Q: What does DFT-HSE06 give for an O vacancy close to the o-Hf₀.₅Zr₀.₅O₂(100)/a-SiO₂ heterointerface (3.3 Å into the amorphous SiO2 from interface 2, at a site bonded to 2 Si) (remark: one site in one model; shallow levels aren't counted)?
A: The lowest-formation-energy charge state at the VBM of orthorhombic Hf₀.₅Zr₀.₅O₂ is 2 e and the thermodynamically stable charge state at E_F = E_CBM of orthorhombic Hf₀.₅Zr₀.₅O₂ is 0.00 e.

Task: estimate the DFT-PBEsol result for the band of the bend of OH bonded to two Hf (the 2nd highest in wavenumber of 5 such; one mode per cell) at the reacting site after the step O-H* + HfCl4 → O-HfCl3* + HCl on hydroxylated monoclinic HfO2(001), with 7.6 bridging OH per nm² (1.1 nm² cell) (remark: such values missed their lab check in r2SCAN+rVV10; the product may have lower forms).
Answer: band position (harmonic approximation) 1042 1/cm

Q: What does ωB97M-V//ωB97X-D3(BJ) give for gas-phase fragmentation of the IrO₂⁻ anion to O⁻ and neutral IrO (remark: not checked against measurements; unsure, as CCSD(T) disagrees; includes a large, rough spin-orbit shift; a ground state's spin is unsure)?
A: The dissociation energy at 0 K is 7.26 eV.

Q: What does r²SCAN ΔSCF on r²SCAN+rVV10 geometries give for a surface O atom (bonded to H and Si, and to Hf of the adsorbate; donating an H bond to O; 0.4 Å below the adsorbate-free surface's top heavy atom; one of 2 alike) beside intact adsorbed HfI4 on amorphous SiO2 with 4.1 OH per nm² (coverage 0.69 per nm²) (remark: its lab check passed, but had no case like this; one small patch, and a learned potential made the glass; the surface is metastable, as it has a lower form)?
A: The BE(O 1s) relative to E_vac of the surface prior to adsorption (single-line experimental calibration) is 538.57 eV, the E_B(O 1s) − E_B(substrate O 1s) is 0.37 eV, the initial-state part of BE(O 1s) − BE(substrate O 1s) is 0.56 eV and the screening component of the substrate-referenced oxygen 1s binding-energy shift is -0.19 eV.

Q: What does r²SCAN ΔSCF on HSE06 geometries give for an Al atom (bonded to 4 O at 1.79 to 1.84 Å; 2.2 Å from the defect's centre; 4.6 Å into the amorphous Al2O3 from the interface) at an O vacancy (charge +2; 4.5 Å into the amorphous Al2O3 from the interface) in a stack of Al2O3 on cation-terminated In0.5Ga0.5As(001) (remark: atoms' shifts narrowly missed their lab check; one small model of the interface; the alloy is an ordered stand-in; the frozen core made Al's shifts 12% off in test molecules)?
A: The Al 2p core-electron binding energy shift (ΔCEBE), zeroed at the interior average of the amorphous Al₂O₃ film without the defect is 1.44 eV.

Q: What does transition-state theory on rev-vdW-DF2//r²SCAN+rVV10 give for Ge2H6 adsorbed on Si(100)-(2×1), with one Cl on each dimer atom (1.18 nm² cell, gas at 10 Pa) (remark: not checked against measurements)?
A: The log10 of the equilibrium fractional coverage by the intact molecule at 250 °C, ignoring reactions is -9.9.

Q: What does HSE06-D3(BJ)//r²SCAN+rVV10 give for the reaction GeH4(g) → GeH3* + H* (dissociative adsorption; GeH3 goes to the Ge atom and H to the Ga atom) at the two atoms of one dimer (bare Ge and bare Ga) on unpassivated, adsorbate-free Ge(001) surface, 2×1 (2.56 nm² cell) (remark: not checked against measurements)?
A: The adsorption energy before reaction (negative if bound) is -0.47 eV and the energy of the product relative to the separated reactants is -1.21 eV.

Task: estimate the PBEsol ΔSCF on r²SCAN+rVV10 geometries result for a surface Ru atom (bonded to 9 Ru, and to S of the adsorbate; 0.1 Å above the adsorbate-free surface's top heavy atom; one of 2 alike) beside reacted SF4 (split into F3S (on Ru) and F (on Ru)) on clean (0001) surface of ruthenium (coverage 0.99 per nm²) (remark: its lab check passed, but had no case like this; other products may be lower).
Answer: Ru 3d5/2 binding energy (referenced to the Fermi level, calibrated to one measured line) 279.70 eV and E_B(Ru 3d5/2) − E_B(substrate Ru 3d5/2) -0.29 eV

Task: estimate the LAK with a full core hole on r²SCAN geometries result for an O atom (neighbours Ga at 1.91 Å (which has 4 O), Zn at 2.04 Å (4 O), In at 2.14 Å (5 O), In at 2.21 Å (6 O); 3.8 Å from the defect) at an O vacancy (charge +2; the missing O was bonded to 2 In, 1 Ga and 1 Zn; nearest metals Ga at 2.3 Å, In at 2.3 Å, In at 2.5 Å, Zn at 2.7 Å and In at 3.6 Å) in amorphous In-Ga-Zn oxide (In:Ga:Zn = 4:1:1) (remark: such values missed their lab check; a learned potential made the glass; includes a lasting rearrangement of the glass).
Answer: O K-edge absorption onset shift relative to the same atom without the defect 0.39 eV and O K-edge absorption centroid shift relative to the same atom without the defect -0.06 eV

Task: estimate the ωB97M-V/C-PCM//B3LYP-D4 result for Si-O cleavage by aqueous HF/H₃PO₄ in a Si(OSiH₃)F₂-OSiH₃ cluster representing SiO₂ (3 further explicit waters, etchant at 1 mol/L, its parts already together, associative path) (remark: this method missed its lab check).
Answer: ΔG of the reactant complex vs. separated reactants (25 °C) 41.7 kJ mol⁻¹, ΔG of TS1 for Si-F bond formation at 25 °C with respect to the separate reactants 67.4 kJ mol⁻¹, G(first intermediate, adduct) − G(separated reactants) at 25 °C 37.8 kJ mol⁻¹, ΔG(separated reactants → adduct Int2) at 25 °C 45.5 kJ mol⁻¹, relative Gibbs energy of TS3 (Si-O scission, 25 °C, separated reactants = 0) 53.5 kJ mol⁻¹ and ΔG_PC relative to isolated reactants (T = 25 °C) 46.6 kJ mol⁻¹

Task: estimate the CCSD(T)//ωB97X-D3(BJ) result for the gas-phase dissociative ionization e⁻ + SbO2Br → SbO2 + Br⁺ + 2 e⁻ (remark: not checked against measurements).
Answer: 0 K thermochemical limit for the reaction 13.84 eV

Q: What does PBE0-D3(BJ) on r²SCAN+rVV10 geometries give for the reaction B-O + HCl → B-Cl + H-O of one molecule with one B-O bond in B- and P-doped silica glass with B:P:Si = 3:2:14 (simulated as Si₂₈B₆P₄O₇₅) (at one 1.36 Å bond picked as typical, with the attacked B bonded to 3 O, and the leaving O to 1 B and 1 Si at an angle of 137° to the bond) (remark: the glass is a bond-switching model)?
A: The theoretical Γ-point band gap of the cell before the molecule is introduced is 7.73 eV and the theoretical Γ-point band gap of the supercell in the pre-reaction complex is 7.81 eV.

Task: estimate the PBE0-D3(BJ)//ωB97X-D3(BJ) result for the gas-phase ion-pair formation e⁻ + ZrCpF → ZrF⁺ + Cp⁻ + e⁻ (remark: not checked against measurements).
Answer: 0 K thermochemical limit for the reaction 9.69 eV

Task: estimate the harmonic transition-state theory on RPBE//rev-vdW-DF2 result for the dissociation of SiH₂OC(CH₃)(CHC(CH₃)(O))* into SiHOC(CH₃)(CHC(CH₃)(O))* and H* on Ru/Si-terminated RuSi(110) (CsCl structure).
Answer: log10 of the rate constant of the forward reaction in s⁻¹ at 200 °C 8.8, log10 of the rate constant of the forward reaction in s⁻¹ at 300 °C 9.6, log10 of the rate constant of the forward reaction in s⁻¹ at 400 °C 10.2 and log10 of the backward rate constant in site⁻¹ s⁻¹ at 300 °C and unit coverages 10.7

Q: What does ωB97M-V//ωB97X-D3(BJ) give for gaseous ScMe(OH) (name: hydroxo(methyl)scandium) (remark: not checked against measurements)?
A: The adiabatic ionisation energy is 5.98 eV.

Q: What does transition-state theory on ωB97M-V//r²SCAN+rVV10 give for the reaction Ge-H* + SiH3Cl → Ge-Cl* + SiH4 on Ge(100) (2×1) reconstructed surface with every dimer atom capped by one H (1.28 nm² cell, gas at 10 Pa) (remark: not checked against measurements)?
A: The log10 of the first-order rate constant for desorption of the gaseous product in s⁻¹ at 250 °C is 12.8.

Q: What does PBEsol on r²SCAN geometries give for vacancy-mediated migration of ruthenium in hexagonal AlCTa₂ (P6₃/mmc, hexagonal) (on Al's site, paired with a vacancy of Al) (remark: the same calculation in r2SCAN missed its lab check; diffusion in real samples may be far faster)?
A: The activation energy of diffusion with equilibrium vacancies, referenced to bulk Al is 3.99 eV.

Q: What does r²SCAN + a Boltzmann size-effect model give for L10 PtZn ((001) top surface, current along [100], single crystal with fully diffuse surfaces) (remark: not checked against measurements; its bulk resistivity comes from a calculation that missed its lab check)?
A: The resistivity at 295 K for a film thickness of 5 nm is 20.1 μΩ-cm, the resistivity at 295 K for a film thickness of 10 nm is 12.6 μΩ-cm and the resistivity at 295 K for a film thickness of 20 nm is 8.27 μΩ-cm.

Task: estimate the DD-PBE0 result for O interstitial in amorphous In-Ga-O (In:Ga = 1:1) (at a site where it rests at charge 0 as a peroxide ion, with O bonded to Ga at 1.93 Å, and O bonded to Ga at 1.87 Å, Ga at 1.91 Å) (remark: a learned potential made the glass; not checked against measurements, and a related check on crystals missed; a single hole may be bound too weakly; one site in one model).
Answer: transition level ε(0/-) measured down from the CBM 1.19 eV, transition level ε(-/2-) measured down from the CBM 1.56 eV, transition level ε(0/-) measured from the VBM 2.38 eV and transition level ε(-/2-) measured from the VBM 2.02 eV

Task: estimate the optB88-vdW//rev-vdW-DF2 result for the reaction AlH3(N(CH3)3)* → AlH3* + N(CH3)3* on Al/Ni-terminated NiAl(110) precovered with 6.4 Cl per nm² (0.94 nm² cell) (remark: the same calculation in rev-vdW-DF2 missed its lab check on clean surfaces' barriers; the search may have missed a lower arrangement of the layer; only an estimate, as no saddle converged).
Answer: E_TS relative to the gas-phase reactant -1.05 eV

Q: What does RPBE-D3//r²SCAN+rVV10 give for atomic H adsorbed on bare Cu2O(111) (coverage 0.81 per nm²) (remark: not checked against measurements; distant slab atoms move, so it may depend on the cell's size; the surface is metastable, as it has a lower form)?
A: The binding energy to the surface (negative if bound) is -2.21 eV and the adsorption energy per half H₂ molecule consumed, free H₂ as reference is 0.08 eV.

Task: estimate the PBE0-D3(BJ)//ωB97X-D3(BJ) result for the gas-phase dissociative electron attachment e⁻ + SiMe(NH2)2 → SiMe(NH2) + NH2⁻ (remark: not checked against measurements).
Answer: 0 K thermochemical limit for the reaction 2.34 eV

Task: estimate the DD-PBE0 result for the O-site F dopant in a-InGaZnO₄ (3 K/ps quench) (at an O site originally bonded to Ga at 1.90 Å, Zn at 1.92 Å, Zn at 2.01 Å, In at 2.30 Å, Fermi level at the conduction band minimum, against ½F2 and ½O2) (remark: a learned potential made the glass; not checked against measurements; one site in one model).
Answer: E_f (q = +1) -0.12 eV

Q: What does RPBE//r²SCAN+rVV10 give for the reaction PH3(g) → PH2* + H* (dissociative adsorption; PH2 goes to the Ga atom and H to the As atom) at a threefold atom at the trench's edge and the dimer atom that it bears (bare Ga and bare As) on clean β2(2×4)-reconstructed GaAs(001) (2.55 nm² cell) (remark: r2SCAN+rVV10 missed its lab check on barriers)?
A: The energy barrier measured from the adsorbed state is 1.11 eV, the E_TS relative to separated reactants is 0.92 eV and the reverse activation barrier E_a(rev) is 1.05 eV.